We ran PBEsol + SOC on Ca2Pt3Si4Zn [P-4m2] and found that its resistivity ρ at 300 K is 26.0 micro-ohm cm.
When IrSiZr [Pnma] is calculated with r2SCAN, the resistivity ρ at 300 K is 98.0 micro-ohm cm.
When SrPdSn3 [I4mm] is calculated with PBEsol + SOC, the resistivity ρ at 300 K is 24.0 micro-ohm cm.
When ZrW2 [Fd-3m] is calculated with r2SCAN, the resistivity ρ at 300 K is 11.0 micro-ohm cm.
We ran r2SCAN on ScPdZn [Cmcm] and found that its resistivity ρ at 300 K is 17.0 micro-ohm cm.
We ran r2SCAN on Y4Sb3Te [Pmmm] and found that its resistivity ρ at 300 K is 20.0 micro-ohm cm.
When CuSb2Tb [P4/nmm] is calculated with r2SCAN, the resistivity ρ at 300 K is 20.0 micro-ohm cm.
We ran r2SCAN on Y2Ni2Sn [Immm] and found that its resistivity ρ at 300 K is 37.0 micro-ohm cm.